First-principles data

amorphous phase of InGaZnO4 (270 K/ps quench), O atom (bonded to 1 Ga and 1 Zn; to 1 In, 1 Ga and 1 Zn without the defect; 1.47 Å from the defect) at interstitial H (charge -1; as a hydroxyl; nearest metals Ga at 2.2 Å, In at 2.6 Å, In at 2.6 Å, Zn at 2.9 Å and In at 3.4 Å) | LAK on r²SCAN geometries (remark: such values missed their lab check; a learned potential made the glass; it may ionize in a larger cell; metals trap two of the electrons, and in HSE06 such forms are almost never as stable as charge +1) | ¹⁷O quadrupole coupling constant (C_Q): 3.73 MHz